Crystal, Symmetry, System, Functional, Remark, Result
interstitial O near the interface of SiO2 on 4H-SiC(11-20), -, "0.8 Å into the amorphous SiO2 from interface 1, bonded to 2 Si at charge +1, bonded to 2 Si at charge -2", HSE06, one site in one model; the defect moves or rebonds away from this site; a charge may be bound only by the small cell; this method missed its lab check, "a_iso (17O, atom with the most spin, q = +1) -37.8 MHz"
Ni2Al3, P-3m1, fluorine hopping between interstitial positions, r2SCAN+rVV10 on rescaled r2SCAN geometries, "not checked against measurements; the barrier within one plane is at rougher settings; one hop wasn't confirmed by a DFT saddle, so a barrier may be higher; reaching this path from the most stable site may cost more", activation energy for migration in the (001) plane neglecting zero-point energy 1.16 eV; migration energy E_m within the (001) plane including r2SCAN ZPE 1.13 eV
HfO2, Pca21, "N on O's site next to Sc on Hf's site, charge +3, spin 1/2, on the O site with 3 Hf at a mean 2.10 Å, about C1 symmetry, nucleus: O with 1 N at 1.35 Å, 1 Sc at 2.27 Å and 2 Hf at 2.30 to 2.43 Å, 1.35 Å from the atom with the most spin", r2SCAN on HSE06 geometries, the electron may be partly the host's own, ¹⁷O quadrupole coupling constant -12.4 MHz; local spin population from Voronoi analysis 0.145 electrons
InAlP2 (P-4m2) doped with cadmium to 6.8×10²⁰ cm⁻³ (6.25% of the aluminum sites), -, "ordered-alloy model without spin-orbit coupling, periodic arrangement of neutral dopant atoms, undoped bulk r2SCAN cell dimensions", HSE06 on r2SCAN geometries, not checked against measurements, penetration of the Fermi level into the valence band 0.182 eV; conduction band minimum relative to the Fermi level 2.407 eV
Ni(tmeda)Cl2* + AlH2* → Ni(tmeda)Cl* + AlH2Cl* over Al-terminated NiAl(100), -, tmeda: tetramethylethylenediamine, harmonic transition-state theory on RPBE//rev-vdW-DF2, "the barrier may be too low, as DFT didn't follow the whole path; the barrier may be far too high, as the path may not begin at the reactant's lowest pose", "lg(k_f/s⁻¹) at 200 °C, site-normalised, unit coverages 8.2; lg(k_f/s⁻¹) at 300 °C, site-normalised, unit coverages 9.2; lg(k_f/s⁻¹) at 400 °C, site-normalised, unit coverages 9.9; 300 °C reverse rate constant per site at unit coverages, log10(k/s⁻¹) 6.7"
gaseous BCl2(SMe), -, name: dichloro(methanethiolato)borane, binary-encounter-Bethe (BEB) theory on G0W0 levels//ωB97X-D3(BJ), not checked against measurements, ⟨σ_ion v⟩ for Maxwellian electrons at kT_e = 2 eV 3.2e-16 m³/s; ⟨σ_ion v⟩ for Maxwellian electrons at kT_e = 3 eV 2.9e-15 m³/s; ⟨σ_ion v⟩ for Maxwellian electrons at kT_e = 5 eV 2e-14 m³/s; ⟨σ_ion v⟩ for Maxwellian electrons at kT_e = 10 eV 1.1e-13 m³/s
amorphous GaZnO_x (Ga/Zn = 2/1), -, "Ga atom (bonded to 4 O; 3.61 Å from the defect) at interstitial H (charge -1; as a hydroxyl; nearest metals Ga at 2.4 Å, Ga at 2.5 Å, Ga at 2.6 Å, Ga at 2.8 Å and Zn at 3.0 Å)", r2SCAN, such values missed their lab check; a learned potential made the glass; metals trap two of the electrons; includes a lasting rearrangement of the glass, ⁷¹Ga quadrupole coupling constant (C_Q) -16.2 MHz; η (EFG) 0.82
clean Si(001)-2×1, -, "neutral S atom on Si's site, 2.36 nm² cell", HSE06-D3(BJ)//r2SCAN+rVV10, "r2SCAN+rVV10 missed its lab check; includes a rearrangement of the surface; its electronic state is in doubt; the reference's carrier lies at the surface, so it depends on that one's depth", "ΔE(9→3) between dimer rows, negative when favorable -0.26 eV; segregation energy from layer 9 to layer 4 (beneath a dimer row), negative if favorable -1.52 eV"
interstitial O2 molecule in a-InGaZnO of composition In:Ga:Zn = 2:1:2, -, "E_F at the conduction band minimum, O2 gas reservoir, average for sites adjoining voids", HSE06 (relaxed in HSE06), "a learned potential made the glass; not checked against measurements, and a related check on crystals missed; without dispersion", energy required to form the defect in charge state -2 0.16 eV
Ni3Al, Pm-3m, Br bound to the Ni vacancy, PBEsol on rescaled r2SCAN geometries, "not checked against measurements; run without spin, though r2SCAN would give the crystal moments; the small cell strains the interstitial, raising its energy", log10 of the vacancy-to-host-atom ratio at which half of the bromine is trapped at 100 °C -62.1; log10 of the vacancy-to-host-atom ratio at which half of the bromine is trapped at 400 °C -34.8; log10 of the vacancy-to-host-atom ratio at which half of the bromine is trapped at 800 °C -22.1
W, Pm-3n, silicon hopping between interstitial positions, optB86b-vdW on r2SCAN geometries, not checked against measurements; activation energies built on it missed their lab check, 3D migration barrier 0.25 eV
splitting of surface-bound CoH(PF3)4 into adsorbed Co(PF3)4 and one hydrogen adatom on the silicon-terminated (111) face of CoSi2 precovered with 6.1 cobalt atoms per square nanometer, -, simulation cell of 1.49 nm² in the surface plane, harmonic transition-state theory on r2SCAN+rVV10//rev-vdW-DF2, "the same calculation in rev-vdW-DF2 missed its lab check on clean surfaces' barriers; the barrier may be far too high, as the path may not begin at the reactant's lowest pose; may include the slab's own magnetism; the program warned about an electronic state; only an estimate, as no saddle converged; may be too fast, as any rise to the separated fragments isn't counted", "log10 γ at 300 °C, γ = reaction probability per gas-surface collision 0.0"